r²SCAN and HSE06 predicts that the strontium zinc iridium oxide SrZnIrO$_{5}$ (space group C2/c) has a highest polar longitudinal frequency of 809 cm-1.